DFT results

trigonal ZrPtSe3Te in #156 by LDA (VWN) -> electronic DOS in a window of about ±0.2 eV centered on the Fermi energy 0.196 states/eV per atom
tetragonal Sc2ZrGaN in #123 by SCAN+rVV10 -> electronic DOS in a window of about ±0.2 eV centered on the Fermi energy 0.461 states/eV per atom
tetragonal molybdenum diselenide in #136 by r²SCAN -> electronic DOS in a window of about ±0.2 eV centered on the Fermi energy 0.672 states/eV per atom
NiCo4Pd in P2/m by r²SCAN -> electronic DOS in a window of about ±0.2 eV centered on the Fermi energy 0.803 states/eV per atom, spin polarisation of the electronic states near the Fermi level -65.08 %, largest local spin magnetic moment μ_spin 1.972 μ_B